Simulation summary

Within r²SCAN+rVV10, orthorhombic PdHfSi in Pnma, no. 62 (remark: without LO-TO splitting) is found to have a highest Γ-point phonon frequency of 369 1/cm.